Calculated properties

## cubic purple gold (Fm3̄m), Sn_{Au}
DFT-r2SCAN results
QTAIM atomic charge q(Sn): -2.30 e
magnetic moment on the Sn atom: 0 Bohr magnetons
defect relaxation volume: 10.8 Å^3
shortest tin-aluminum distance: 2.79 angstrom

## α-cristobalite SiO2(101) with 4.9 single silanols per nm², band of the Si-O stretch of OH bonded to Hf and Si (one mode per cell) at the reacting site after the step O-HfI3* + H2O → O-HfI2(OH)* + HI (earlier: HfI4 binds at O-H and loses I as HI), 1.6 nm² cell
rev-vdW-DF2 results
remark: not checked against measurements; the product may have lower forms; less sure, as it couples to atoms that were held
IR intensity per cell with the field normal to the surface: 34 km/mol

## a single W adatom on one layer of pseudomorphic Pt on Ir(111)
transition-state theory on PBEsol results
remark: not checked against measurements; the added element's arrangement is assumed; the prefactor is assumed, and may be tenfold off
per-path rate constant for adatom exchange with a surface atom at 25 °C: 7.2e-05 s⁻¹
per-path rate constant for adatom exchange with a surface atom at 100 °C: 0.23 s⁻¹
per-path rate constant for adatom exchange with a surface atom at 250 °C: 2400 s⁻¹
per-path rate constant for adatom exchange with a surface atom at 400 °C: 440000 s⁻¹

## bare Cu2O(111), F atom (in C5HF6O2; bonded to C; one of 6 alike) of reacted hexafluoroacetylacetone (enol) (split into C5HF6O2 (on Cu) and H (on O)), coverage 0.81 per nm²
PBEsol ΔSCF on r²SCAN+rVV10 geometries results
remark: its lab check passed, but had no case like this; another termination may be more stable; the surface is metastable, as it has a lower form; includes a rearrangement of the slab; other products may be lower; less sure, as electrons probably drifted into a level that the hole pulls down
BE(F 1s) relative to E_vac of the surface prior to adsorption (single-line experimental calibration): 693.00 eV

## amorphous mixed oxide of indium, gallium and zinc in the atomic proportions 3:2:1, Ga atom (bonded to 4 O; 3.98 Å from the defect) at an O vacancy holding one H (charge +1; as H on metal; the missing O was bonded to 1 In, 1 Ga and 1 Zn; nearest metals Ga at 1.8 Å, In at 2.1 Å, Zn at 2.3 Å, Ga at 3.1 Å and In at 3.7 Å)
DFT-r2SCAN results
remark: such values missed their lab check; a learned potential made the glass
NQCC C_Q for Ga-71: -17.9 MHz
asymmetry parameter of the nuclear quadrupole interaction: 0.75

## Si₀.₅Ge₀.₅(100)-(2×1):H with one H per dimer atom, C atom (in C12H15Ru; bonded to H and 2 C; one of 3 alike) of reacted (benzene)(1,3-cyclohexadiene)ruthenium (turned into C12H15Ru (with H from the slab, on Si)), adsorption density 0.82 nm⁻²
PBEsol ΔSCF on r²SCAN+rVV10 geometries results
remark: not checked against measurements; one random arrangement of the alloy; other products may be lower; less sure, as electrons probably drifted into a level that the hole pulls down
core-level C 1s binding-energy shift (relative to C bonded to H, 2 C and Ru in gaseous Ru(C6H6)(chd), a mean over 6 such atoms): -0.97 eV

## gaseous TiCl(OH)2, name: chlorodihydroxotitanium
G0W0@ωB97X-D3(BJ)//ωB97X-D3(BJ) results
remark: not checked against measurements
binding energy of occupied level 7, counted from the highest, with levels of like energy grouped: 12.9 eV
binding energy of occupied level 8, counted from the highest, with levels of like energy grouped: 17.1 eV
binding energy of occupied level 9, counted from the highest, with levels of like energy grouped: 17.6 eV
binding energy of occupied level 10, counted from the highest, with levels of like energy grouped: 23.8 eV
binding energy of occupied level 11, counted from the highest, with levels of like energy grouped: 30.6 eV

## H₃O⁺-mediated Ge–O bond hydrolysis in Ge(OH)₃–OGe(OH)₃ (GeO₂ cluster model) in aqueous solution, 2 extra explicit H2O, [etchant] = 1 M, associative pathway
ωB97M-V/SMD//B3LYP-D4 results
remark: this method missed its lab check; probably too high, as the hydronium must stay beside the bond
ΔG‡ component at 25 °C from the electronic energy in vacuum: -111.5 kJ/mol
implicit solvation term in ΔG‡ (25 °C): 83.9 kJ/mol
zero-point correction to the Gibbs free energy barrier at 25 °C: 13.4 kJ/mol
thermal enthalpy correction to ΔG‡ (excluding ZPE) at 25 °C: -2.0 kJ/mol
entropy correction (-TΔS) to the Gibbs activation energy at 25 °C: 56.5 kJ/mol

## monoclinic ZrO₂(001) hydroxylated to 7.5 bridged OH groups/nm², C atom (in C7H11HfN; bonded to H, 2 C and Hf; one of 5 alike) of the adsorbed product of the step O-H* + O-Hf(C5H5)(NMe2)2* → (O)2Hf(C5H5)(NMe2)* + HNMe2 (earlier: HfCp(NMe2)3 binds at O-H and loses NMe2 as HNMe2), adsorption density 0.93 nm⁻²
HSE06 ΔSCF on r²SCAN+rVV10 geometries results
remark: its lab check passed, but had no case like this; the product may have lower forms
BE(C 1s) relative to E_vac of the surface prior to adsorption (single-line experimental calibration): 289.81 eV

## thermal ALD of CuAl2 on Al/Cu-terminated θ-CuAl2(101) from Cu(hfac)(vtms), then AlH3(N(CH3)3), doses: 10 Pa for 2 s then 100 Pa for 10 s, with 5 s purges, hfac: hexafluoroacetylacetonate, vtms: vinyltrimethylsilane, SiC5H12
a mean-field microkinetic model on RPBE//rev-vdW-DF2 (worse than guessing on published processes) results
remark: this model missed its lab check; the precursor already loosens a ligand as it lands; the model has no sink for the precursor's carbon, so any that stays limits growth; some by-products' volatility is assumed; saturation is unsure, as dense layers rebuild the surface; the cycles deposit an excess of the co-reactant's metal, with solid C favoured; the co-reactant alone keeps depositing its own metal
net GPC (Al, 200 °C): 2000 atoms/nm²
net GPC (Cu, 200 °C): 0.025 atoms/nm²

## monoclinic gallium(III) oxide, Fe_{Ga}-Mg_{Ga} associate, lowest-energy configuration for each charge state
DD-r²SCAN results
remark: the supercell may bias an open shell's anisotropy; not checked against measurements
biaxial strain coefficient of the formation energy, (001) plane, tensile strain positive, charge state q = 0: -41 meV/%
strain derivative of the defect formation energy under uniaxial tension along [100], charge state 0: -41 meV/%

## a-In-Zn-O (cation ratio In:Zn = 1:5), Zn atom (bonded to 4 O at 1.96 to 2.03 Å), melt-quench model no. 5, without defects
r²SCAN with semicore states results
remark: such values missed their lab check; a learned potential made the glass; the sign means little, as η is near 1
⁶⁷Zn quadrupole coupling constant (C_Q): -7.5 MHz

## ordered Hf₀.₅Zr₀.₅O₂ (Pc), La_{Zr}, net magnetization 2 μB (q = +1), 1 μB (q = 0)
DFT-HSE06 results
remark: the same atoms are lower as another defect; from an extrapolated curve; such values missed their lab check
E_rel (q = +1, from the q = 0 geometry): 1.04 eV
Huang–Rhys factor on the q = +1 potential energy surface, starting from the q = 0 structure: 29

## amorphous In-Ga-Zn oxide (In:Ga:Zn = 1:3:2), Ga atom (bonded to 4 O; 3.46 Å from the defect) at an O vacancy holding two H (charge +2; as one H on metal and a hydroxyl; the missing O was bonded to 2 Ga and 2 Zn; nearest metals Zn at 1.5 Å, Ga at 1.9 Å, Zn at 2.2 Å, Ga at 2.3 Å and Ga at 3.3 Å)
DFT-r2SCAN results
remark: such values missed their lab check; a learned potential made the glass
NQCC C_Q for Ga-71: 16.1 MHz
asymmetry parameter of the nuclear quadrupole interaction: 0.48

## diamond-cubic germanium, Bi_{Ge}-P_{Ge} associate, at the measured lattice, charge +1, spin 1/2, about Cs symmetry, nucleus: Ge with 4 Ge at 2.44 to 2.45 Å, 5.95 Å from the atom with the most spin, mean of 2 alike
PBEsol on HSE06 geometries results
remark: this charge is never the stable one
net spin within the atom's Voronoi cell: 0.011 electrons

## bond-breaking step CH₃CH₂OH* → CH₃CH₂O* + H* on oxygen-precovered ruthenium (0001), 9.8 O nm⁻², slab area 1.02 × 10⁻¹⁴ cm² per cell
RPBE//rev-vdW-DF2 results
ETS − EIS, with the adsorbed reactant as initial state: 1.25 eV
activation barrier for the back reaction starting from separately adsorbed products: 0.68 eV
TS energy shift, covered minus clean surface, gas-referenced: 0.20 eV

## a-In-Ga-O (cation ratio In:Ga = 1:1), O atom (bonded to 3 In and 1 Ga; 3.20 Å from the defect) at an O vacancy holding one H (charge -1; as H on metal; the missing O was bonded to 2 In and 1 Ga; nearest metals Ga at 1.9 Å, In at 2.3 Å, In at 2.5 Å, In at 3.6 Å and Ga at 3.7 Å)
DFT-r2SCAN results
remark: not checked against measurements; a learned potential made the glass; it may ionize in a larger cell; metals trap two of the electrons, and in HSE06 such forms are almost never as stable as charge +1; without the cell's charged background, about 0.2 eV higher per unit of positive charge; with the core hole its sign may differ
initial-state contribution to the O 1s binding energy shift from the average over O atoms in the defect-free film: 0.66 eV
ΔEB(O 1s, initial state) with respect to the same site in the defect-free cell: 0.04 eV

## wurtzite aluminum nitride, Ge_{Al}-Mg_{Al} associate, charge -1, spin 1/2, about C1 symmetry, nucleus: Al with 4 N at 1.84 to 1.90 Å, 3.22 Å from the atom with the most spin
PBEsol on HSE06 geometries results
remark: this charge is never the stable one
²⁷Al nuclear quadrupole coupling constant (NQCC): -4.41 MHz
net spin within the atom's Voronoi cell: 0.015 electrons

## monoclinic hafnia, W_{Hf}-V_{O} associate, oxygen site having 3 hafnium neighbours, mean distance 2.08 Å, excess of spin-up over spin-down worth 3 μB at charge -1 and 2 μB at charge -2
DD-r²SCAN results
remark: the spin is unsure; such values missed their lab check
vertical emission energy for radiative electron capture at charge state -1: 0.10 eV
E_abs for electron photoemission to the conduction band from q = -2 (vertical): 2.16 eV

## cubic magnesia (Fm3̄m), Tc_{Mg}, net magnetization 2 μB (q = +3), 3 μB (q = +2)
DFT-r2SCAN results
remark: one charge would lose its carrier to a band; such energies were too low in their lab check
vertical emission energy for radiative electron capture at charge state +3: 5.06 eV
vertical optical ionization energy, hole to the valence band, initial charge state +3: 0.63 eV

## cubic rhodium metal (Fm3̄m), step edge parallel to [11̄2] between (110) terraces, vicinal model: unreconstructed (13 11 1̄), single-height steps, terrace width = 13.1 Å
RPBE on rescaled PBEsol geometries results
remark: rough, as it depends on the slab's thickness; such dipoles came out smaller than the few measured ones
step dipole moment per repeat unit (positive when it reduces the work function): -0.014 D

## amorphous mixed oxide of indium, gallium and zinc in the atomic proportions 2:1:3, O atom (neighbours Ga at 1.87 Å (which has 4 O), Zn at 2.03 Å (4 O), In at 2.06 Å (3 O), Zn at 2.17 Å (4 O); 3.27 Å from the defect) at an O vacancy (charge +2; the missing O was bonded to 2 In and 2 Zn; nearest metals In at 2.4 Å, In at 2.4 Å, Zn at 2.6 Å, Zn at 3.4 Å and Zn at 3.5 Å)
DFT-r2SCAN results
remark: not checked against measurements; a learned potential made the glass; without the cell's charged background, about 0.2 eV higher per unit of positive charge; with the core hole its sign may differ
initial-state contribution to the O 1s binding energy shift from the average over O atoms in the defect-free film: 1.29 eV
ΔEB(O 1s, initial state) with respect to the same site in the defect-free cell: 0.62 eV

## cubic cobalt disilicide (Fm3̄m), brittle cleavage along a (111) sheet of N solutes occupying Si lattice sites, fluorite (C1) structure, 2.05 N atoms/nm², i.e. 1 per 4 primitive cells of the cleavage plane, no net charge in the cell, fracture between atomic planes separated by 1.53 Å, both surfaces terminated by Si
PBEsol on rescaled r²SCAN geometries results
remark: not checked against measurements; may be of another magnetic state
E_seg per N atom (bulk → relaxed cleavage surface, negative values weaken cohesion): -1.73 eV
relative change in relaxed W_sep vs. the pure crystal: -16.5 %
relaxed cleavage energy (sum over both faces): 2.86 J/m2

## solid Li(C17H35N4) (C17H35N4 has SMILES CCN(CC)CCN=C(C)C=C(C)[N-]CCN(CC)CC), molecular solid crystallizing in P1̄, primitive cell containing 4 formula units
rev-vdW-DF2 results
mean r(Li–N): 2.070 angstrom
min. intermol. H-H dist.: 2.03 angstrom
smallest intermolecular C–H separation: 2.69 angstrom
smallest intermolecular N–H separation: 2.75 angstrom
smallest intermolecular C–Li separation: 3.79 angstrom